Computed values

[r2SCAN] BaGa3Al (I-4m2): electrical resistivity due to phonon scattering at 300 K in the direction of highest conductivity, calculated with r²SCAN = 22.11 μΩ-cm, resistivity ratio of the least conductive to the most conductive direction at the r2SCAN level = 2.83, r2SCAN electron-phonon resistivity at 77 K in the Ziman approximation = 5.13 μΩ-cm, r2SCAN phonon-limited TCR at 300 K = 0.355 % per K, Drude momentum relaxation time at T = 300 K calculated with r²SCAN = 13.0 fs, r2SCAN plasma frequency = 3.66 eV
[r2SCAN, of the electrons alone, at long wavelengths] Be2VO3F3 (P21): RI = 1.641, n_max − n_min = 0.179
[r2SCAN] Sr6TlPb (Pmm2), non-spin-polarized: calculated density = 4.74 g/cm3, N(EF) = 0.962 per eV per atom
[r2SCAN] LaPaO4 (I41/amd): high-frequency dielectric constant ε∞ = 5.17, min. optical phonon freq. (Γ point) = 73 cm-1, highest Γ-point phonon frequency including LO–TO splitting = 624 cm-1
[r2SCAN+rVV10] LiInI2 (R-3m): magnetic moment = 0.00 Bohr magnetons per atom
[r2SCAN+rVV10] RbGeIBr2 (Amm2): computed direct band gap = 0.61 eV
[r2SCAN] ScMgGe (Pnma): calculated density = 4.02 g/cm3, E_compound − E_competing phases = 33 meV atom⁻¹, energy of cohesion = 3.81 eV per atom, N(EF) = 0.53 per eV per atom
[r2SCAN] YMoB4 (Cmmm): enthalpy of formation = -0.67 eV per atom
[r2SCAN] Ac4Pt3 (I-43d): calculated density = 11.59 g/cm3, E_compound − E_competing phases = 43 meV atom⁻¹, energy of cohesion = 5.54 eV per atom, N(EF) = 0.79 per eV per atom
[HSE06] Pb2DyNbO6 (R3) (remark: 4f levels left out): computed direct band gap = 4.05 eV
[G0W0@r2SCAN] RbVCl6 (R-3), start: r²SCAN: smallest direct energy gap from single-shot GW with r²SCAN orbitals and eigenvalues = 2.19 eV, offset of the smallest direct gap above the band gap in G0W0 starting from r2SCAN = 0.04 eV
[r2SCAN with spin-orbit coupling] PbPtSe (P3121): Fermi-surface-averaged spin splitting in r²SCAN = 108 meV
[r2SCAN+rVV10] LaMgSb2 (P4/nmm): maximum on-site magnetic moment = 0.10 μ_B, magnetization = 0.04 T, magnitude of the spin polarisation of the Fermi-level density of states = 37 %, energetic preference for ferromagnetism over the lowest-lying alternative ordering = 14 meV per magnetic atom
[r2SCAN] Ba2Be(PO4)2 (Pc): magnetic moment = 0.00 Bohr magnetons per atom
[r2SCAN, of the electrons alone, at long wavelengths] PbLuInS4 (Pnma): RI = 2.857, n_max − n_min = 0.024
[r2SCAN+U] Li2UF6 (P31m): enthalpy of formation = -3.61 eV per atom